Computed values

rev-vdW-DF2//r2SCAN+rVV10 run on initially bare Cu(110), after adsorbing 8.4 F per nm², removal of one surface atom as CuF(g), 0.72 nm² cell (remark: not checked against measurements; an upper bound) finished: lowest-energy removal cost among the sites examined, any ligands taken off the surface = 3.30 eV
HSE06//r2SCAN+rVV10 run on Si0.5Ge0.5(100)-(2×1) with one H per dimer atom, after substituting Br for 3.3 H per nm², removal of one surface atom as SiBr(g), periodic surface cell, 1.23 nm² in area (remark: not checked against measurements; an upper bound; one random arrangement of the alloy) finished: lowest-energy removal cost among the sites examined, any ligands taken off the surface = 5.52 eV